interstitial Hf near the interface of monoclinic HfO2(001) on amorphous SiO2, 1.1 Å into the amorphous SiO2 from interface 2, bonded to 5 O at charge +4, bonded to 6 O at charge -2
functional: HISS
remark: one site in one model; a metastable level in HSE06; includes a wider rearrangement of the stack; the defect moves or rebonds away from this site; the same calculation in HSE06 missed its lab check
E(+3/+2) − Ev, m-HfO2: 3.09 eV
E(+2/+1) − Ev, m-HfO2: 5.31 eV
E(+1/0) − Ev, m-HfO2: 4.35 eV
E(0/-1) − Ev, m-HfO2: 6.51 eV
E(-1/-2) − Ev, m-HfO2: 6.26 eV